DFT results

Task: estimate the r2SCAN+rVV10 result for polar orthorhombic (Pca21) ZrO2 with N on 3.12% of the anion sites and compensating vacancies on 1.56% of the O sites ((001) film at -2% biaxial strain, Zr32O61N2 cell, uniform polarization reversal with oxygen crossing the cation planes, through Pbcm).
Answer: volume per cation site (at the transition state) 32.97 Å³ and computed band gap (at the transition state) 3.3 eV

Q: What does r2SCAN+rVV10 give for cerium-doped HfO2 in the polar Pca2_1 phase, Ce on 12.5% of cation sites ((001) film at 0% biaxial strain, one quasi-random Hf28Ce4O64 cell, uniform polarization reversal with the polar and spacer layers swapping roles)?
A: The volume per cation site (at the transition state) is 34.11 Å³ and the computed band gap (at the transition state) is 2.6 eV.

Q: What does r2SCAN+rVV10 give for Ca/Ti co-substituted GaN in the layered hexagonal phase, kept flat, with cation-site fractions of 16.7% and 16.7%, respectively (clamped to the wurtzite phase's (0001) plane at 0% biaxial strain, one quasi-random Ga32Ca8Ti8N48 cell)?
A: The volume per cation site is 23.06 Å³, the c/a ratio is 1.483 and the mean in-plane stress (positive if tensile) is -18.1 GPa.

Task: estimate the r2SCAN+rVV10 result for polar orthorhombic (Pca21) ZrO2 with uncompensated vacancies on 1.56% of the O sites (clamped to the polar phase's (111) plane at -2% biaxial strain, in its own lowest orientation, Zr32O63 cell).
Answer: volume per cation site 33.04 Å³ and mean in-plane stress (positive if tensile) -8.3 GPa